r²SCAN run on α-quartz SiO2 (space group P3221), interstitial H next to interstitial H, charge 0, atom: O with 2 Si at 1.60 to 1.62 Å, 2.2 Å from the defect finished: Bader charge of O (ground state) = -1.62 e, change in the Bader charge of O (from the perfect crystal) = 0.00 e
r²SCAN run on m-zirconium oxide, Al–F defect pair (Al_{Zr}–F_{O}), charge state 0, at the O site coordinated by 3 Zr at 2.05–2.16 Å finished: Bader charge of O (one atom 2.0 Å from the defect's centre) = -1.38 e, Bader charge of O (one atom 2.1 Å from the defect's centre) = -1.40 e, Bader charge of O (one atom 2.3 Å from the defect's centre) = -1.44 e, Bader charge of O (one atom 2.5 Å from the defect's centre, the lower in value of 2 sorts there) = -1.44 e, Bader charge of O (one atom 2.5 Å from the defect's centre, the higher in value of 2 sorts there) = -1.30 e, Bader charge of Zr (one atom 3.0 Å from the defect's centre) = 2.66 e
r²SCAN run on monoclinic HfO2 (space group P21/c), interstitial N, charge +3 finished: Bader charge of O (one atom 2.9 Å from the defect's centre) = -1.34 e, Bader charge of Hf (one atom 2.9 Å from the defect's centre) = 2.64 e, Bader charge of Hf (one atom 3.0 Å from the defect's centre) = 2.62 e, Bader charge of O (mean over 2 atoms 3.1 Å from the defect's centre) = -1.33 e, Bader charge of O (one atom 3.2 Å from the defect's centre) = -1.34 e, Bader charge of Hf (mean over 2 atoms 3.3 Å from the defect's centre) = 2.65 e
r²SCAN run on an extra O atom in amorphous Ta4N5, in one cell, at the most stable site, with nearby atoms Ta 1.97, Ta 2.15, Ta 2.20 Å away (remark: a most stable site has a host atom moved to another place, and a lower one may have been missed; a learned potential made the glass) finished: Bader charge of O = -1.24 e, rough partial volume of O = 6.7 Å³, largest displacement of a host atom (one of N) = 2.14 Å
r2SCAN on r2SCAN+rVV10 geometries run on Ru(0001), with a quarter layer of O in hcp hollows (2×2), O atom (bonded to O, and to 2 Ru of the surface) of intact adsorbed O3, coverage 0.99 per nm² (remark: at best metastable, as a reacted form is lower) finished: Bader charge of O (ground state) = -0.48 e, Bader charge of O (with the core hole, counting its charge) = -0.38 e, adsorbate's gain of Bader electrons with the core hole (which overstates the charge transfer) = 0.83
r²SCAN run on amorphous HfO2 between TiN(001) electrodes with 5.2 more O per nm², O atom (bonded to 2 Ti at 1.85 to 2.08 Å and 1 Hf at 2.06 Å; 2.4 Å from the defect's centre; 1.5 Å outside the electrode's outer plane) at interstitial F (2.5 Å into the amorphous HfO2 from the electrode's outer plane) in a stack (remark: one small model of the interface; the stack has a lower, rebuilt form; includes a wider rearrangement of the stack; atoms move off their sites) finished: Bader charge of O (ground state) = -1.16 e
r2SCAN on r2SCAN+rVV10 geometries run on bare hexagonal La2O3(0001), surface O atom (bonded to 4 La; 0.8 Å below the adsorbate-free surface's top heavy atom; one of 3 alike) beside the adsorbed product of the step HfCl4 → HfCl3* + Cl*, coverage 0.83 per nm² (remark: the product may have lower forms) finished: Bader charge of O (ground state) = -1.35 e, range of the initial-state O 1s shifts over the like atoms (highest less lowest) = 0.11 eV
r²SCAN run on sapphire (aluminium oxide), P-for-O substitution, charge -1, atom: O with 4 Al at 1.79 to 2.16 Å, 2.8 Å from the defect finished: Bader charge of O (ground state) = -1.67 e, change in the Bader charge of O (from the perfect crystal) = 0.00 e
r2SCAN on r2SCAN+rVV10 geometries run on bare Cu(111), O atom (bonded to C; one of 2 alike) of intact adsorbed CoCp(CO)2, coverage 1.14 per nm² finished: Bader charge of O (ground state) = -1.16 e, Bader charge of O (with the core hole, counting its charge) = -0.76 e, adsorbate's gain of Bader electrons with the core hole (which overstates the charge transfer) = 0.91
r²SCAN run on palladium (space group Fm-3m), O_{i} diffusion, rate-limiting transition state for 3D diffusion, O adjacent to 3 Pd (remark: run without spin, though r2SCAN would give the crystal moments) finished: Bader charge of O = -0.78 e, Bader volume of O = 7.9 Å³
r²SCAN run on TiN(001)–amorphous SiO2–TiN(001) junction with O added at an areal density of 1.7 nm⁻², O atom (bonded to 2 Si at 1.62 to 1.64 Å with an angle of 142°; 3.5 Å into the amorphous SiO2 from the electrode's outer plane) in a stack (remark: one small model of the interface) finished: Bader charge of O (ground state) = -1.68 e, gain of electrons on the atom with a core hole (in the bands within about 1 eV of the Fermi level) = 0.00
r2SCAN on r2SCAN+rVV10 geometries run on Mo(110) surface with a 1/2 ML (2×1) oxygen overlayer in threefold sites, O atom (bonded to C, and to 2 Mo of the surface) of intact adsorbed benzaldehyde, surface coverage 0.89 nm⁻² finished: Bader charge of O (ground state) = -1.10 e, Bader charge of O (with the core hole, counting its charge) = -0.73 e, adsorbate's gain of Bader electrons with the core hole (which overstates the charge transfer) = 0.70